First-principles data

Within r²SCAN, RbAu2PSe4 (space group I222) (+1.5% biaxial strain in the (001) plane) is found to have a conduction-band effective mass of 0.84 m₀.